{"formula": "CoPt2Ni5", "sg": "I4/mmm", "xc": "EAM (force field)", "remark": "without LO-TO splitting", "highest optical phonon frequency at Γ [cm⁻¹]": 295}